[PBEsol] W3Nb4 (space group R-3m), on the lattice of W3Mo4: density of states within about 0.2 eV of the Fermi energy = 0.922 states/eV per atom